{"formula": "O vacancy with added S near the amorphous Al₂O₃/amorphous InGaZnO₄ interface", "case": "0.4 Å into the amorphous Al2O3 from interface 2", "xc": "HISS", "remark": "one site in one model; shallow levels aren't counted; the defect moves or rebonds away from this site; includes a wider rearrangement of the stack; a more oxidized form may be more stable; a charge that is stable in HSE06 wasn't tried in r2SCAN; its depth differs with its charge", "stable defect charge at EF − EV = 0, with EV that of a-InGaZnO₄ [e]": 6}